First-principles data

| Crystal | Case | Functional | Remark | Result |
|---|---|---|---|---|
| ScSi/Si(111), with Se segregation | - | r²SCAN with HSE06 band edges | this method failed its lab check | electron barrier 0.47 eV; hole barrier 0.65 eV |
| GaN covered by a-Sr0.8Zr0.2O1.2 | - | r²SCAN with hybrid band edges | a learned potential made the glass; this method failed a lab check: barrier for electrons | electron barrier 1.367 eV |
| amorphous B0.9P0.1O1.6 on 4H-SiC | - | r²SCAN with hybrid band edges | a learned potential made the glass; this method failed a lab check: barrier for electrons | electron barrier 3.537 eV |
| ZrSi2(001)/Cu2CdGeTe4(110) interface | - | r²SCAN+rVV10 with HSE06 band edges | this method failed a lab check: a barrier's change between two metals on one substrate | electron barrier 0.24 eV; hole barrier 0.28 eV |
| 1L PdS2/WSi2(110) interface | - | r²SCAN+rVV10 with HSE06 band edges | the sheet didn't stay whole; this method failed a lab check: a barrier's change between two contacts, against spectra | electron barrier 0.723 eV; hole barrier 1.514 eV |
| Sb impurity on a mixed (Ge,Si) site at the interface between C49-TiSi2(010) and Si0.5Ge0.5(001) | 1.62×10¹⁴ per cm² | hybrid DFT (HSE06) | a lone dopant may differ; an idealized interface; the same calculation in r2SCAN failed its lab check | electron barrier 0.65 eV; hole barrier 0.28 eV |
| ThIr5(0001)/GeSe(100) interface | - | r²SCAN+rVV10 with HSE06 band edges | this method failed a lab check: a barrier's change between two metals on one substrate | electron barrier 0.56 eV; hole barrier 0.77 eV |
| FePt(001)/CrN(100) interface | - | r²SCAN+rVV10 with HSE06 band edges | this method failed a lab check: a barrier's change between two metals on one substrate | electron barrier 0.38 eV; hole barrier 1.24 eV |
| Cr(110) on InTaO4(010) (wolframite structure) | - | r²SCAN+rVV10 with HSE06 band edges | - | electron barrier 1.10 eV |
| CrSb(10-10)/Na2S5(110) interface | - | r²SCAN+rVV10 with HSE06 band edges | this method failed a lab check: a barrier's change between two metals on one substrate | electron barrier 1.43 eV; hole barrier 1.35 eV |
| CoB(210)/CuInS2(110) interface | - | r²SCAN+rVV10 with HSE06 band edges | this method failed a lab check: a barrier's change between two metals on one substrate | electron barrier 0.29 eV; hole barrier 0.90 eV |
| 1L WS2 covered by a-Si0.7La0.3O1.85 | - | r²SCAN with hybrid band edges | a learned potential made the glass; this method failed its lab check | electron barrier 2.603 eV; hole barrier 3.208 eV |
| Ti5Si3/Si(100) | - | r²SCAN with HSE06 band edges | this method failed its lab check | electron barrier 0.26 eV; hole barrier 0.86 eV |
| Fm-3m VN(100) on F-43m CdTe(100) | - | r²SCAN+rVV10 with HSE06 band edges | this method failed a lab check: a barrier's change between two metals on one substrate | electron barrier 0.10 eV; hole barrier 1.19 eV |
| CoSi(110)/DyNiSb(110) interface | - | r²SCAN+rVV10 with HSE06 band edges | this method failed a lab check: a barrier's change between two metals on one substrate; 4f levels left out | electron barrier 0.10 eV; hole barrier 0.33 eV |
| Er3Si5/Si(110), with Pt segregation | - | r²SCAN with HSE06 band edges | this method failed its lab check; 4f levels left out | electron barrier 0.56 eV; hole barrier 0.56 eV |